First-principles data

According to r2SCAN, PtAl4Ge (P4/mmm) has an E_form of -0.51 eV per atom.